B2 NiAl (Pm-3m), Cd on Al's site | DFT-PBEsol (remark: not checked against measurements) | hydrostatic strain-induced shift in formation energy at ΔV/V = -1.5% 96 meV | hydrostatic strain-induced shift in formation energy at ΔV/V = +1.5% -93 meV | change in defect formation energy at -2% biaxial strain in the (001) plane 79 meV | change in defect formation energy at +2% biaxial strain in the (001) plane -95 meV | change in defect formation energy at -1% strain under uniaxial stress along [100] 12 meV | change in defect formation energy at +1% strain under uniaxial stress along [100] -14 meV
diamond cubic Si (Fd-3m), interstitial Mg, in its lowest form at each charge | DFT-HSE06 (remark: unreliable, as a carrier is only weakly bound; a charge isn't stable at this strain) | hydrostatic strain-induced shift in formation energy for charge state q = 0 at ΔV/V = -1.5% 94 meV | formation enthalpy change of the defect in charge state 0 with -2% equibiaxial strain in the (001) plane 33 meV | formation enthalpy change of the defect in charge state 0 with +2% equibiaxial strain in the (001) plane -362 meV | change in defect formation energy at -1% strain under uniaxial stress along [110], charge state 0 13 meV | change in defect formation energy at +1% strain under uniaxial stress along [110], charge state 0 -111 meV
WC-type tantalum(III) nitride, Zn substituting for Ta | DFT-PBEsol (remark: not checked against measurements) | hydrostatic strain-induced shift in formation energy at ΔV/V = -1.5% -20 meV | hydrostatic strain-induced shift in formation energy at ΔV/V = +1.5% 9 meV | change in defect formation energy at -2% biaxial strain in the (001) plane 32 meV | change in defect formation energy at +2% biaxial strain in the (001) plane -149 meV | change in defect formation energy at -1% strain under uniaxial stress along [100] 19 meV | change in defect formation energy at +1% strain under uniaxial stress along [100] -14 meV
c-boron nitride, Cu substituting for B, lowest formation energy configuration for each q | DFT-HSE06 (remark: not checked against measurements) | hydrostatic strain-induced shift in formation energy for charge state q = 0 at ΔV/V = -1.5% 333 meV | hydrostatic strain-induced shift in formation energy for charge state q = 0 at ΔV/V = +1.5% -325 meV | change in defect formation energy at -2% biaxial strain in the (001) plane, most favorable orientation, charge state 0 547 meV | change in defect formation energy at +2% biaxial strain in the (001) plane, most favorable orientation, charge state 0 -770 meV | ΔE_form (-1% strain, uniaxial stress ∥ [110], q = 0, most stable orientation) 137 meV | ΔE_form (+1% strain, uniaxial stress ∥ [110], q = 0, most stable orientation) -253 meV
monoclinic hafnium zirconate (Pc), Cr substituting for Hf, alloy with ordered site occupancies, energetically preferred defect structure taken separately for each charge | DFT-HSE06 (remark: the supercell may bias an open shell's anisotropy; not checked against measurements) | shift of the defect formation energy on -1.5% hydrostatic volume change, q = -1, Fermi level pinned at the valence band maximum -24 meV | shift of the defect formation energy on +1.5% hydrostatic volume change, q = -1, Fermi level pinned at the valence band maximum 14 meV | E_form(ε_biax = -2%) − E_form(ε_biax = 0), (001) plane, q = -1, E_F = E_V -117 meV | E_form(ε_biax = +2%) − E_form(ε_biax = 0), (001) plane, q = -1, E_F = E_V 16 meV | change in defect formation energy at -1% strain under uniaxial stress along [100], charge state -1, Fermi level at the VBM -18 meV | change in defect formation energy at +1% strain under uniaxial stress along [100], charge state -1, Fermi level at the VBM 5 meV
beta-trisilicon tetranitride (P63/m), Si-site vacancy, lowest formation energy configuration for each q | DFT-HSE06 (remark: the supercell may bias an open shell's anisotropy; not checked against measurements) | shift of the defect formation energy on -1.5% hydrostatic volume change, q = -1, Fermi level pinned at the valence band maximum -45 meV | shift of the defect formation energy on +1.5% hydrostatic volume change, q = -1, Fermi level pinned at the valence band maximum 22 meV | E_form(ε_biax = -2%) − E_form(ε_biax = 0), (001) plane, q = -1, E_F = E_V -268 meV | E_form(ε_biax = +2%) − E_form(ε_biax = 0), (001) plane, q = -1, E_F = E_V 63 meV | formation enthalpy change of the defect in charge state -1 with uniaxial loading along [100] to -1% strain, preferred orientation, Fermi energy at the valence-band edge -112 meV | formation enthalpy change of the defect in charge state -1 with uniaxial loading along [100] to +1% strain, preferred orientation, Fermi energy at the valence-band edge -64 meV
MgO (Fm-3m), Fe on Mg's site, in its lowest form at each charge | DFT-HSE06 (remark: the supercell may bias an open shell's anisotropy; not checked against measurements) | hydrostatic strain-induced shift in formation energy for charge state q = 0 at ΔV/V = -1.5% 31 meV | hydrostatic strain-induced shift in formation energy for charge state q = 0 at ΔV/V = +1.5% -29 meV | change in defect formation energy at -2% biaxial strain in the (001) plane, most favorable orientation, charge state 0 39 meV | change in defect formation energy at +2% biaxial strain in the (001) plane, most favorable orientation, charge state 0 -96 meV | ΔE_form (-1% strain, uniaxial stress ∥ [110], q = 0, most stable orientation) 7 meV | ΔE_form (+1% strain, uniaxial stress ∥ [110], q = 0, most stable orientation) -25 meV
wurtzite AlN (P63mc), Zr on Al's site next to interstitial H, in its lowest form at each charge | DFT-HSE06 (remark: not checked against measurements) | hydrostatic strain-induced shift in formation energy for charge state q = 0 at ΔV/V = -1.5% 228 meV | hydrostatic strain-induced shift in formation energy for charge state q = 0 at ΔV/V = +1.5% -220 meV | formation enthalpy change of the defect in charge state 0 with -2% equibiaxial strain in the (001) plane 471 meV | formation enthalpy change of the defect in charge state 0 with +2% equibiaxial strain in the (001) plane -488 meV | ΔE_form (-1% strain, uniaxial stress ∥ [100], q = 0, most stable orientation) 60 meV | ΔE_form (+1% strain, uniaxial stress ∥ [100], q = 0, most stable orientation) -100 meV
hexagonal gallium mononitride, W in an interstitial position, lowest formation energy configuration for each q | DFT-HSE06 (remark: not checked against measurements) | shift of the defect formation energy on -1.5% hydrostatic volume change, q = +4, Fermi level pinned at the valence band maximum 420 meV | shift of the defect formation energy on +1.5% hydrostatic volume change, q = +4, Fermi level pinned at the valence band maximum -411 meV | E_form(ε_biax = -2%) − E_form(ε_biax = 0), (001) plane, q = +4, E_F = E_V 1196 meV | E_form(ε_biax = +2%) − E_form(ε_biax = 0), (001) plane, q = +4, E_F = E_V -644 meV | formation enthalpy change of the defect in charge state +4 with uniaxial loading along [100] to -1% strain, preferred orientation, Fermi energy at the valence-band edge 344 meV | formation enthalpy change of the defect in charge state +4 with uniaxial loading along [100] to +1% strain, preferred orientation, Fermi energy at the valence-band edge -72 meV
m-zirconium(IV) oxide, Ni substituting for Zr, lowest formation energy configuration for each q | DFT-HSE06 (remark: the supercell may bias an open shell's anisotropy; not checked against measurements) | shift of the defect formation energy on -1.5% hydrostatic volume change, q = -2, Fermi level pinned at the valence band maximum 30 meV | shift of the defect formation energy on +1.5% hydrostatic volume change, q = -2, Fermi level pinned at the valence band maximum 2 meV | E_form(ε_biax = -2%) − E_form(ε_biax = 0), (001) plane, q = -2, E_F = E_V 158 meV | E_form(ε_biax = +2%) − E_form(ε_biax = 0), (001) plane, q = -2, E_F = E_V -86 meV | change in defect formation energy at -1% strain under uniaxial stress along [100], charge state -2, Fermi level at the VBM 77 meV | change in defect formation energy at +1% strain under uniaxial stress along [100], charge state -2, Fermi level at the VBM -74 meV
sinoite (disilicon dinitride oxide), B substituting for Si, lowest formation energy configuration for each q | DFT-HSE06 (remark: the supercell may bias an open shell's anisotropy; not checked against measurements) | shift of the defect formation energy on -1.5% hydrostatic volume change, q = +1, Fermi level pinned at the valence band maximum -144 meV | shift of the defect formation energy on +1.5% hydrostatic volume change, q = +1, Fermi level pinned at the valence band maximum 140 meV | E_form(ε_biax = -2%) − E_form(ε_biax = 0), (001) plane, q = +1, E_F = E_V -418 meV | E_form(ε_biax = +2%) − E_form(ε_biax = 0), (001) plane, q = +1, E_F = E_V 374 meV | change in defect formation energy at -1% strain under uniaxial stress along [100], charge state +1, Fermi level at the VBM -93 meV | change in defect formation energy at +1% strain under uniaxial stress along [100], charge state +1, Fermi level at the VBM 87 meV
cubic platinum (Fm-3m), substitutional Y | DFT-PBEsol (remark: this method missed its lab check) | hydrostatic strain-induced shift in formation energy at ΔV/V = -1.5% 190 meV | hydrostatic strain-induced shift in formation energy at ΔV/V = +1.5% -188 meV | change in defect formation energy at -2% biaxial strain in the (111) plane 248 meV | change in defect formation energy at +2% biaxial strain in the (111) plane -145 meV | change in defect formation energy at -1% strain under uniaxial stress along [100] 22 meV | change in defect formation energy at +1% strain under uniaxial stress along [100] -22 meV
ferroelectric orthorhombic hafnium(IV) oxide, pair made of C substituting for O and an O-site vacancy, lowest formation energy configuration for each q | DFT-HSE06 (remark: not checked against measurements) | shift of the defect formation energy on -1.5% hydrostatic volume change, q = -2, Fermi level pinned at the valence band maximum 125 meV | shift of the defect formation energy on +1.5% hydrostatic volume change, q = -2, Fermi level pinned at the valence band maximum -119 meV | E_form(ε_biax = -2%) − E_form(ε_biax = 0), (001) plane, q = -2, E_F = E_V 205 meV | E_form(ε_biax = +2%) − E_form(ε_biax = 0), (001) plane, q = -2, E_F = E_V -271 meV | change in defect formation energy at -1% strain under uniaxial stress along [100], charge state -2, Fermi level at the VBM -6 meV | change in defect formation energy at +1% strain under uniaxial stress along [100], charge state -2, Fermi level at the VBM 0 meV
fcc metallic silver, substitutional Li | DFT-PBEsol (remark: this method missed its lab check) | hydrostatic strain-induced shift in formation energy at ΔV/V = -1.5% -26 meV | hydrostatic strain-induced shift in formation energy at ΔV/V = +1.5% 21 meV | change in defect formation energy at -2% biaxial strain in the (111) plane -50 meV | change in defect formation energy at +2% biaxial strain in the (111) plane 26 meV | change in defect formation energy at -1% strain under uniaxial stress along [100] -3 meV | change in defect formation energy at +1% strain under uniaxial stress along [100] 2 meV
cubic carbon (Fd-3m), B-vacancy complex, lowest formation energy configuration for each q | DFT-HSE06 | shift of the defect formation energy on -1.5% hydrostatic volume change, q = +1, Fermi level pinned at the valence band maximum 62 meV | shift of the defect formation energy on +1.5% hydrostatic volume change, q = +1, Fermi level pinned at the valence band maximum -74 meV | strain-induced change in formation energy of the defect in charge state +1 with the Fermi level at the valence band maximum, most favourable orientation, (001) biaxial strain of -2% 215 meV | strain-induced change in formation energy of the defect in charge state +1 with the Fermi level at the valence band maximum, most favourable orientation, (001) biaxial strain of +2% 13 meV | formation enthalpy change of the defect in charge state +1 with uniaxial loading along [110] to -1% strain, preferred orientation, Fermi energy at the valence-band edge 58 meV | formation enthalpy change of the defect in charge state +1 with uniaxial loading along [110] to +1% strain, preferred orientation, Fermi energy at the valence-band edge -11 meV
rutile germanium(IV) oxide (P42/mnm), oxygen divacancy, lowest formation energy configuration for each q | DFT-HSE06 (remark: the supercell may bias an open shell's anisotropy; a charge isn't stable at this strain; not checked against measurements) | shift of the defect formation energy on -1.5% hydrostatic volume change, q = +1, Fermi level pinned at the valence band maximum 118 meV | E_form(ε_biax = -2%) − E_form(ε_biax = 0), (001) plane, q = +1, E_F = E_V 385 meV | change in defect formation energy at -1% strain under uniaxial stress along [100], charge state +1, Fermi level at the VBM 55 meV